CdNi8 (I4/mmm, #139)
functional: PBEsol
DOS within ~0.2 eV of EF: 1.731 states/eV per atom
spin polarization near EF: -74.81 %
Voigt–Reuss–Hill shear modulus: 83.94 GPa
E_VRH: 220.9 GPa
second-order elastic constant C11: 325.6 GPa
second-order elastic constant C12: 105.9 GPa